- Ag<sub>2</sub>Gd (#139), La at the Gd position, 1/9 substitution: PBEsol a-axis length 3.702 Å, lattice parameter c 9.293 Å, ⟨d⟩ from the doped site to its 10 NNs 3.105 Å, per-atom volume change ΔV/V<sub>0</sub> 1.189 %
- Zn<sub>2</sub>BeSTe<sub>2</sub> (#186): SOGGA cell volume per atom 23 Å³/atom
- Be2In4SiGeN8 (Amm2): AM05 (remark: doubtful: it includes the strain energy of another functional's geometry) energy relative to the composition-weighted average of BeIn<sub>2</sub>SiN<sub>4</sub> and BeIn<sub>2</sub>GeN<sub>4</sub> in their I-42m forms 2.866 meV/atom
- Li<sub>2</sub>TeCl<sub>6</sub> (#162), nanosheet, 1-layer-thick film: HISS+SOC theoretical lowest direct band-gap energy E<sub>dir</sub> 3.934 eV, hole conductivity effective mass (directional harmonic mean) 3.654 mₑ
- InMnLa<sub>3</sub>S<sub>7</sub> (#173): MACE-MPA-0 (machine-learned potential) (remark: not the ground state) heat of formation -1.6 eV per atom
- LaCsTe<sub>2</sub>(11-20) (#160), 4.7 Å slab: HSE06 VBM depth below vacuum 5.3 eV
- ZnPd<sub>4</sub>La (#65), neutral missing Pd atom (8-fold site), 36-atom simulation cell: r2SCAN mean outward NN displacement Δr around the defect -0.060 Å, largest displacement magnitude among host-lattice atoms 0.098 Å
- GaAg<sub>2</sub>S<sub>3</sub> (#9): HSEsol density of states within about 0.4 eV of the Fermi energy 0.404 states/eV per atom